aniline adsorbed on amorphous SiO2 with 4.1 OH per nm², intact molecule, surface coverage 0.69 nm^-2
functional: r2SCAN+rVV10
remark: one small patch, and a learned potential made the glass; the surface is metastable, as it has a lower form
length of the shortest O-H···N H-bond, measured from the surface H atom to the acceptor: 1.75 angstrom
largest Δr(C–N) upon adsorption: 0.024 angstrom